Crystal  Symmetry  System  Method  Remark  Result
aqueous half-reaction [MoO2F2(OH)]⁻ + H2O + e⁻ ⇌ [MoOF2(OH)3]²⁻  -  -  ωB97M-V/C-PCM//B3LYP-D4 with no outer waters and a literature proton hydration energy  the same calculation in ωB97M-V/SMD missed its lab check  standard reduction potential E° versus the standard hydrogen electrode -0.60 V
Ba₃Hf₂O₇ (Ruddlesden-Popper)  -  stress-free, space group I4/mmm, the ideal Ruddlesden-Popper cell's axes a ≤ b  PBEsol on r2SCAN+rVV10 geometries  this method missed its lab check  high-frequency dielectric constant along a 4.52; clamped-ion permittivity along the b axis 4.52; cc component of the high-frequency dielectric tensor ε_∞ 4.57
VN  P6̄m2, No. 187  H hopping between interstitial positions, at the highest saddle for diffusion in three dimensions, H next to 1 N, host N displaced off the lattice sites  r2SCAN  rough, from a coarse k-mesh  relaxation volume ΔV_rel 3.9 Å³
the reaction acac* + HCOOH* → Hacac* + HCOO* on Ir(111)  -  Hacac: acetylacetone (enol), acac: acetylacetonate  r2SCAN+rVV10//rev-vdW-DF2  not checked against measurements  reaction energy E_rxn, non-interacting separate adsorbates -0.66 eV